Compound, Symmetry, System, Method, Remark, Result
GaAs, -, "O(As) center, μ_tot(q = +1) = 0 μB, μ_tot(q = 0) = 1 μB", HISS + one-dimensional multiphonon theory with HSE06 coupling, "one charge is never the lowest (negative U); such values missed their lab check badly, and real capture can be far faster", direct MPE hole capture cross section at 300 K (initial charge 0) 8.9e-20 cm²
thermal atomic layer deposition of Rh on Rh(100) using CpRh(CO)2 and O3, -, "doses: 10 Pa for 2 s then 100 Pa for 10 s, with 5 s purges", a mean-field microkinetic model on r2SCAN+rVV10//rev-vdW-DF2 (worse than guessing on published processes), "this model missed its lab check; the precursor already loosens a ligand as it lands; the model has no sink for the precursor's carbon, so any that stays limits growth; saturation is unsure, as dense layers rebuild the surface; no growth of Rh, with solid RhO2 favoured; that may be false, as this functional puts deposition too far uphill", net growth per cycle (GPC) of Rh at 100 °C 0.00 atoms/nm²
amorphous SiO2 with 1.4 free OH groups per nm², -, "one impact of a neutral 5 eV F atom, incident along the normal, aimed at a point 0.1 Å from the highest Si atom, on a line that passes 1.28 Å from O at the top and 1.96 Å from H 0.1 Å above the top, slab at 0 K, at the moment of the greatest force on the projectile", r2SCAN molecular dynamics, "one trajectory, not a mean; a learned potential made the glass", force on the bombarding species 14.2 eV/Å; internuclear distance between the projectile and the closest Si atom 1.43 Å; depth of the impinging particle referenced to the topmost atom of the host (positive downwards) -0.47 Å
"CH3CHCH2(ads) → CH2CHCH2(ads) + H(ads) on Si-terminated PtSi(011), axes b < a < c, at an Pt precoverage of 12.7 nm⁻²", -, A = 1.58 nm², optB88-vdW//rev-vdW-DF2, the same calculation in rev-vdW-DF2 missed its lab check on clean surfaces' barriers; the layer has a lower arrangement that the search missed; the surface itself rearranges; counts from the reactant's rearranged layer; the layer is metastable, transition-state energy referenced to the vapour-phase reactant -0.46 eV
hydroxylated α-Al2O3(0001) surface with 15.3 bridging OH groups per nm², -, "band of the O-H stretch of OH bonded to two Al (the higher in wavenumber of 2 such; 3 modes per cell) at the reacting site before the step Ru(chd)(CO)3 → Ru(chd)(CO)2* + CO (chd = 1,3-cyclohexadiene), simulation cell of 1.4 nm²", r2SCAN+rVV10, -, mean length of the bonds involved in the stretch 0.957 Å; bond-parallel Cartesian force constant k_∥ between the two bonded atoms 51.1 eV/Å²
hydrolytic cleavage of the scandium–oxygen bond of the Sc2O3 model compound ScCl2(H2O)-OSc(OH)2(H2O) by H2O in an aqueous medium, -, "pure-water hydrolysis, 3 explicit water molecules added", ωB97M-V/SMD//B3LYP-D4, "this method missed its lab check; the metal has fewer neighbors than in many solids, so may react far more easily than its film; the metal may hold too few waters; ωB97M-V's barriers on metals are below measured ones; forms with a further bridge, which can be much lower, were left out", ΔG‡ at 25 °C (maximum rise in G from the reactants or any prior minimum) 60.4 kJ mol⁻¹; log10 of the pseudo-first-order Eyring rate constant per bond in s⁻¹ at 25 °C in pure water 2.2
bulk CuCl2 crystal, C2/m, etch reaction CuCl2(s) + 2 CNCH3(g) → CuCl2(CNCH3)2(g), rev-vdW-DF2//r2SCAN+rVV10, only r2SCAN+rVV10 has a lab check's verdict, overall reaction energy per atom removed -0.37 eV
H at an interstitial site in amorphous In-Sn oxide (In:Sn = 9:1 at. ratio), -, average over sites, r2SCAN, "a learned potential made the glass; not checked against measurements; leaves out levels buried in the valence band, so may be too shallow; some of its traps are shallow in r2SCAN, and may ionise in a larger cell", "filled Kohn-Sham defect level relative to the conduction band minimum, charge -1, as a hydroxyl beside two trapped electrons 0.03 eV"
Si2N2O, -, "primary N recoil, Si2N2O-type structure (a > b > c), 3 Si neighbours, 200 atoms, 0 K, knock-on launched ≈3° from [001], 63° off the nearest bonded-neighbour direction, 0.2 Å impact parameter with the N atom 4.8 Å ahead, single 61.6 eV recoil", r2SCAN molecular dynamics, -, recoil atom displacement after 2.32 fs 0.67 Å; recoil atom displacement after 3.5 fs 0.99 Å; recoil atom displacement after 5.12 fs 1.43 Å; recoil atom displacement after 7.69 fs 2.06 Å; recoil atom displacement after 11.58 fs 2.33 Å; recoil atom displacement after 17.21 fs 2.16 Å
gaseous NBr, -, name: nitrogen monobromide, binary-encounter-Bethe (BEB) theory on G0W0 levels//ωB97X-D3(BJ), not checked against measurements, electron energy at the ionization cross section maximum 72 eV
AbC-AbC-stacked parallel GeI2 bilayer, -, "sites labeled bottom to top, uppercase for anions and lowercase for cations", optB86b-vdW, not checked against measurements; sensitive to the choice of valence shells, interlayer distance between facing atomic planes 3.358 Å
gaseous AsMe2(OiPr), -, name: isopropoxydimethylarsine, G0W0@ωB97X-D3(BJ)//ωB97X-D3(BJ), -, "electron binding energy of occupied level 7, numbered downward from the highest with degenerate levels taken together 13.9 eV; electron binding energy of occupied level 8, numbered downward from the highest with degenerate levels taken together 14.5 eV; electron binding energy of occupied level 9, numbered downward from the highest with degenerate levels taken together 14.9 eV; electron binding energy of occupied level 10, numbered downward from the highest with degenerate levels taken together 15.4 eV; electron binding energy of occupied level 11, numbered downward from the highest with degenerate levels taken together 15.8 eV; electron binding energy of occupied level 12, numbered downward from the highest with degenerate levels taken together 18.1 eV"
Ru_Cu at the (211) twin boundary in θ-CuAl2, -, solute coverage of one atom per 0.74 nm², RPBE, not checked against measurements, "change in Griffith work of interfacial separation per solute atom (Rice-Wang, negative if embrittling), solute at the energetically preferred site on either fracture surface 0.04 eV"
GeCl3NH2 + NH3 → GeCl2(NH2)2 + HCl protolysis transition state in the gas phase, -, on the singlet surface, ωB97X-D3(BJ), -, r(H–Cl) for the bond being formed 1.73 Å; H–Cl Mayer bond order (forming bond) 0.42
ordered Hf0.5Zr0.5O2, No. 7, "nearest-neighbor F(O)–H(i) pair, O position, neighbour shell 1 Hf + 2 Zr averaging 2.11 Å, spin moment 1 μB at q = +1, 0 μB at q = 0, metastable at q = +1", HSE06 + one-dimensional multiphonon theory, "one charge is never the lowest (negative U); the host also self-traps holes; depends on where the coupling is taken; such values missed their lab check badly, and real capture can be far faster", "direct MPE hole capture cross section at 300 K (initial charge 0) 4.6e-15 cm²; direct MPE hole capture cross section at 150 K (initial charge 0) 5.6e-15 cm²; direct MPE hole capture cross section at 450 K (initial charge 0) 4.3e-15 cm²; hole capture coefficient C_p at 300 K by direct multiphonon capture, initial charge state 0 3.4e-08 cm³/s; E_a(σ_p) near 300 K, q = 0 before capture 0.00 eV"
H interstitial in amorphous In-W-Zn-O (In:W:Zn = 3:1:2), -, average over sites, HSE06, a learned potential made the glass; not checked against measurements; in r2SCAN it would probably ionise first at some sites, "E_a,min of a single metal-to-metal H hop, q = -1 0.89 eV"
polar Pca2₁ ZrO2 with cation-site Sc and anion-site Cl fractions of 6.25% and 3.12% respectively, -, "zero pressure, single Zr30Sc2O62Cl2 SQS realization, uniform (no nucleation or domain walls) switching through the tetragonal phase", HSE06 on r2SCAN+rVV10 geometries, not checked against measurements, activation barrier for ferroelectric switching 61.6 meV per formula unit
"post-reactive complex for Sn(CH3)4 + BH3 → SnH(CH3)3 + BH2CH3 (ligand exchange, gas phase)", -, singlet state, ωB97X-D3(BJ), -, boron–carbon distance for the bond that the reaction forms 1.61 Å; B-C MBO (bond formed on reaction) 1.13
the reaction Si2H6* → SiH3SiH2* + H* on Si-terminated NbSi2(10-12) precovered with 7.8 CH3 per nm², -, 1.53 nm² cell, optB88-vdW//rev-vdW-DF2, "the same calculation in rev-vdW-DF2 missed its lab check on clean surfaces' barriers; the surface itself rearranges; the layer rearranges into a higher form than its reference, and a lower one may exist; may include a further rebuilding of the surface; only an estimate, as no saddle converged", activation energy of the reverse reaction from the separately adsorbed products 0.88 eV
In-Ga-O in the amorphous phase (In:Ga at. ratio 1:1), -, "O atom (neighbours Ga at 1.87 Å (which has 5 O), In at 2.09 Å (5 O), In at 2.12 Å (5 O); 2.28 Å from the defect) at an O vacancy (charge +2; the missing O was bonded to 2 In and 2 Ga; nearest metals Ga at 2.0 Å, Ga at 2.1 Å, In at 2.4 Å, In at 2.5 Å and Ga at 3.2 Å), broadening of 1 eV, energy axis shifted so the ZnO peak matches experiment", r2SCAN with half a core hole, not checked against measurements; a learned potential made the glass, "X-ray absorption cross-section σ at O K-edge peak 1 of 3 1.20 Mb; O K-edge XANES peak height (absolute cross section, 2nd of 3 peaks) 0.81 Mb; peak absorption cross section σ_peak at the oxygen K edge (3rd peak out of 3) 0.83 Mb"
"OH adsorbed on AlN(10-10), with one OH on each top Al and one H on each top N", -, molecularly adsorbed at 1.08 per nm², ωB97M-V//r2SCAN+rVV10, "not checked against measurements; the surface is metastable, as it has a lower form; at best metastable, as a reacted form is lower in r2SCAN+rVV10; a bond of the surface opens", ΔE_ads (negative means binding) -0.41 eV
Al3Ru2, No. 139, "vacancy-assisted magnesium migration, substitutional on the Al site, paired with V_Al", r2SCAN, not checked against measurements; an upper bound; activation energies built on it missed their lab check, "activation energy for migration within the (001) plane 1.15 eV; upper-bound activation energy for migration in three dimensions 3.69 eV; E_saddle,max (solute hops) − E_min (solute–vacancy pair) 0.58 eV"
Co, Fm-3m, "in tension along [100], other stresses relaxed", PBEsol, -, smallest Christoffel matrix eigenvalue ρv² over all directions at 10% tensile strain 13.2 GPa; smallest Christoffel matrix eigenvalue ρv² over all directions at 12.5% tensile strain 4.0 GPa
an O vacancy in amorphous In-Ga-Zn oxide (In:Ga:Zn = 2:1:2), -, 161-atom sample no. 1, HSE06, a learned potential made the glass; not checked against measurements; the RPA puts such levels lower in energy, "CTL (+2/0) depth from the CBM, most stable site at each charge -0.62 eV"
HfB2, No. 191, "N(i) center, P_NH3 = P_H2 = 1 bar, solid solution only, compounds not considered", RPBE on rescaled r2SCAN geometries, not checked against measurements, log10 of the nitrogen solubility (atoms per host atom) at 100 °C -59.4; log10 of the nitrogen solubility (atoms per host atom) at 400 °C -32.3; log10 of the nitrogen solubility (atoms per host atom) at 800 °C -19.5
SiC, No. 186, "chromium on the silicon sublattice at the Si core of a basal 90° Shockley partial, 4H polytype, Burgers vector 1/3⟨1-100⟩, line along ⟨11-20⟩, glide plane (0001), core structure: glide set, with the single-period reconstruction, one defect per 12.3 Å of line", r2SCAN, -, "nearest-neighbor distance of Cr at the dislocation core, charge state 0 1.92 Å; Löwdin atomic charge of Cr at the dislocation core (defect charge state 0) 0.97 e; Hirshfeld μ(Cr), core site, charge state 0 2.36 Bohr magnetons; separation between the most favourable binding site and the centre of the dislocation core in charge state 0 1.2 Å; excess Voronoi volume of its most stable site in the clean dislocation core, for charge state 0 10.5 %"
bare Ru(0001), -, "band of the rock of CH2 bonded to C and three Ru (2 modes per cell) at the reacting site after the step ZnEt* → Zn* + Et* (earlier: ZnEt2 dissociates at its bond to Et), 1.0 nm² cell", PBEsol, such values missed their lab check in r2SCAN+rVV10; the product may have lower forms, intensity-weighted ⟨ν̃_harm⟩ 586 cm^-1
"wz-ZnO with Al and compensating vacancies on 4.17% and 2.08% of the cation lattice sites, respectively", -, "0 GPa, Zn45Al2O48 quasirandom supercell, single configuration", r2SCAN, the same calculation in r2SCAN+rVV10 missed its lab check, ε_∞ perpendicular to c 4.17; optical dielectric constant along the c-axis 4.24
wurtzite Zn0.67Mg0.33O with S on 4.17% of the anion sites, -, "stress-free, one quasi-random Zn32Mg16O46S2 cell, uniform polarization reversal through the layered hexagonal structure", r2SCAN+rVV10, this method missed its lab check; real films switch at far lower fields, "intrinsic coercive field from max. dE/dP along the path, forward switching 12.2 MV/cm; intrinsic coercive field from max. dE/dP along the path, backward switching 11.4 MV/cm"
gas-phase formation of BBr(NH2)2 and HBr from BBr2NH2 and NH3 by protonolysis, -, -, PW6B95-D3(BJ)//ωB97X-D3(BJ), -, ΔH of reaction at 298 K -27.2 kJ mol⁻¹
"Ge(100)-(2×1), with one H on each dimer atom", -, "etch step (*Ge)GeCl3 → *GeCl + GeCl2(g) (GeCl2 leaving; once the site has reacted with 2 HCl), 1.28 nm² cell", r2SCAN+rVV10, -, zero-point energy correction to the activation energy -0.04 eV
reaction [VO(H2O)5]²⁺ + C2H6O7P2²⁻ ⇌ [VO(C2H6O7P2)(H2O)3] + 2 H2O in aqueous solution, -, "ligand, in any protonation state: 1-hydroxyethane-1,1-diphosphonate", ωB97M-V/SMD//B3LYP-D4 with 12 explicit outer waters, this method missed its lab check; the method's mean absolute error on like measurements is 2.5 log units; a structure keeps a stray imaginary mode, log10 of the stability constant at 25 °C 8.4; Δ_rG° at 25 °C -47.7 kJ mol⁻¹